r2SCAN ΔSCF on r2SCAN+rVV10 geometries run on fluorinated monoclinic HfO2(001), with 7.6 bridging F per nm², O atom (bonded to C, and to Hf of the surface; accepting an H bond from O) of intact adsorbed acetylacetone (enol), coverage 0.95 per nm² (remark: its lab check passed, but had no case like this; one of several forms of this termination; the surface is metastable, as it has a lower form) finished: core-level O 1s binding energy (from the vacuum level of the adsorbate-free surface, calibrated to one measured line) = 538.31 eV, core-level O 1s binding-energy shift (relative to the substrate's own line) = 1.87 eV, initial-state part of the O 1s shift (relative to the substrate's own line) = 1.03 eV, final-state (screening) part of the O 1s shift (relative to the substrate's own line) = 0.84 eV
PBEsol ΔSCF on r2SCAN+rVV10 geometries run on hydroxylated monoclinic ZrO₂(-111) surface (4.5 bridging OH/nm²), surface O atom (bonded to Zr, and to Al of the adsorbate; accepting an H bond from O; 0.3 Å above the adsorbate-free surface's top heavy atom) beside the adsorbed product of the step O-H* + AlMe2Cl → O-AlMeCl* + CH4, adsorbed at an areal density of 0.75/nm² (remark: its lab check passed, but had no case like this; the product may have lower forms) finished: core-level O 1s binding energy (from the vacuum level of the adsorbate-free surface, calibrated to one measured line) = 534.24 eV, core-level O 1s binding-energy shift (relative to the substrate's own line) = -0.59 eV